Computed values

aqueous cleavage of the Si-N bond of Si(OH)2-NH in the ring Si(OH)2NH(SiH2NH)2 (a cluster model of silicon nitride) by HF with H3O⁺, microsolvated by 3 additional H2O, c(preassociated etchant) = 1 mol/L, associative path
functional: r2SCAN-D4/SMD//B3LYP-D4
remark: this method missed its lab check; no saddle was found, so a constrained structure stands in for it
G(TS3, Si-N breaking) − ΣG(isolated reactants) at 25 °C: -20.2 kJ/mol

anatase TiO2 co-doped with 2 Ga and 1 W on Ti sites per 8 formula units, space group Cm, lowest-energy configuration sampled, fully relaxed at zero pressure
functional: r2SCAN+rVV10
remark: not checked against measurements
normalized projection of the VBM onto O atoms: 0.96
Ti contribution to the conduction band minimum: 0.97